Computed values

Crystal & Space group & System & Functional & Remark & Isotropic ¹¹⁹Sn hyperfine coupling constant A$_{iso}$ [MHz] & Axial hyperfine parameter b(¹¹⁹Sn) in A∥ = a + 2b [MHz] \\
\hline
rutile SnO2 & P42/mnm & vacancy of O next to a vacancy of Sn, charge -1, spin 1/2, about C1 symmetry, nucleus: Sn with 6 O at 1.93 to 2.13 Å, 2.09 Å from the atom with the most spin & HSE06 & the isotropic part lacks core polarization & 159 & 6.23 \\